Mo2WTaS8 (space group P3m1)
functional: PET-OMat-S (machine-learned potential)
remark: doubtful: it includes the strain energy of another functional's geometry
E_f: -0.88 eV atom⁻¹

Ni2PdTiSi8 (space group Cmmm)
functional: BLYP
remark: doubtful: it includes the strain energy of another functional's geometry
E_f: 0.00 eV atom⁻¹

PbBeSSe (space group P3m1)
functional: rev-vdW-DF2
E_f: -0.55 eV atom⁻¹

NbTaLiNaO6 (space group R3)
functional: MACE-MPA-0 (machine-learned potential)
E_f: -2.71 eV atom⁻¹